First-principles data

amorphous SiO2 with 4.1 OH per nm², reaction O-[C3H9Si]* + Cu(hfac)2 → O-Cu(hfac)* + [C3H9Si]hfac (Cu(hfac)2 = bis(hexafluoroacetylacetonato)copper) at a full inhibitor layer of (dimethylamino)trimethylsilane (bound by SiMe3(NMe2) + H* → SiC3H9* + C2H7N; 2.8 per nm²), 1.45 nm² cell by optB88-vdW//r2SCAN+rVV10 (remark: not checked against measurements; one patch of a glass that a learned potential made; the slab has a lower form) -> E_TS relative to the separated reactants 1.38 eV, energy change of reaction from isolated reactants to adsorbed products 0.58 eV, ΔE_r for non-interacting reactants going to non-interacting products 0.93 eV
TiN (100), bare, reaction CCTBA → Co2(CO)6* + C6H10* (CCTBA = dicobalt hexacarbonyl tert-butylacetylene) at a full inhibitor layer of aniline (bound by aniline → C6H6N* + ½ H2; 4.5 per nm²), less one molecule per cell,, surface cell area 1.78 nm² by optB88-vdW//r2SCAN+rVV10 (remark: not checked against measurements; from a constrained structure, not a true saddle; its electronic state is in doubt; the inhibitors move aside, over an unknown barrier) -> E_TS relative to the separated reactants 4.29 eV, transition-state energy relative to the adsorbed state 5.37 eV
a-HfO2 with an OH site density of 6.7 sites/nm², reaction [C2H4S2]H* + Hf(NMe2)4 → [C2H4S2]Hf(NMe2)3* + HNMe2 (Hf(NMe2)4 = tetrakis(dimethylamido)hafnium) at a full inhibitor layer of 1,2-ethanedithiol (bound by ethanedithiol + OH* → C2H5S2* + H2O; 3.3 per nm²), less one molecule per cell,, surface cell area 1.19 nm² by rev-vdW-DF2//r2SCAN+rVV10 (remark: not checked against measurements; one patch of a glass that a learned potential made) -> E_TS relative to the separated reactants -0.65 eV, energy change of reaction from isolated reactants to adsorbed products -1.30 eV, ΔE_r for non-interacting reactants going to non-interacting products -0.71 eV
pristine W(110), reaction MoO2(acac)2 → C10H13MoO6* + H* (by C-H scission; MoO2(acac)2 = bis(acetylacetonato)dioxomolybdenum) at a full inhibitor layer of bis(dimethylamino)dimethylsilane (bound by SiMe2(NMe2)2 → SiC4H12N* + C2H6N*; 1.3 per nm²), less one molecule per cell,, surface cell area 1.48 nm² by r2SCAN+rVV10 (remark: not checked against measurements) -> E_TS relative to the separated reactants -5.64 eV, transition-state energy relative to the adsorbed state 0.48 eV, ΔE_TS = E_TS(with inhibitor) − E_TS(without inhibitor), best site on each surface 0.67 eV, energy change of reaction from isolated reactants to adsorbed products -6.53 eV
pristine Ru(0001), reaction NiCp2 → C10H9Ni* + H* (by C-H scission; NiCp2 = bis(cyclopentadienyl)nickel) at a full inhibitor layer of (dimethylamino)trimethylsilane (bound by SiMe3(NMe2) → SiC5H14N* + ½ H2; 1.9 per nm²), surface cell area 1.57 nm² by rev-vdW-DF2//r2SCAN+rVV10 (remark: not checked against measurements; the inhibitors move aside, over an unknown barrier; the top may be a constrained point on the way into the layer) -> E_TS relative to the separated reactants 0.31 eV, ΔE_TS = E_TS(with inhibitor) − E_TS(without inhibitor), best site on each surface 3.95 eV
amorphous Al2O3 with 7.2 OH per nm², reaction [C5H7O2]* + Hf(NMe2)4 → NMe2* + [C5H7O2]Hf(NMe2)3* (Hf(NMe2)4 = tetrakis(dimethylamido)hafnium) at a full inhibitor layer of acetylacetone (enol) (bound by Hacac + OH* → C5H7O2* + H2O; 3.6 per nm²), 1.11 nm² cell by HSE06-D3(BJ)//r2SCAN+rVV10 (remark: not checked against measurements; from a constrained structure, not a true saddle; one patch of a glass that a learned potential made; the slab has a lower form; the top may be a constrained point on the way into the layer) -> E_TS relative to the separated reactants 1.70 eV
pristine Cu(111), reaction Ru(chd)(CO)3 → Ru(chd)(CO)2* + CO* (Ru(chd)(CO)3 = tricarbonyl(1,3-cyclohexadiene)ruthenium) at a full inhibitor layer of acetylacetone (enol) (bound by Hacac → C5H7O2* + ½ H2; 2.7 per nm²), less one molecule per cell,, surface cell area 1.48 nm² by r2SCAN+rVV10 (remark: not checked against measurements; the inhibitors move aside, over an unknown barrier) -> E_TS relative to the separated reactants -0.83 eV, transition-state energy relative to the adsorbed state 0.47 eV, ΔE_TS = E_TS(with inhibitor) − E_TS(without inhibitor), best site on each surface 0.22 eV, energy change of reaction from isolated reactants to adsorbed products -1.64 eV
pristine Co(0001), reaction [C4H9O3P]H* + MoCl5 → [C4H9O3P]MoCl4* + HCl at a full inhibitor layer of butylphosphonic acid (bound by BuPO3H2 → PC4H10O3* + ½ H2; 5.4 per nm²), less one molecule per cell,, surface cell area 1.47 nm² by r2SCAN+rVV10 (remark: not checked against measurements; the top may be a constrained point on the way into the layer) -> E_TS relative to the separated reactants -0.49 eV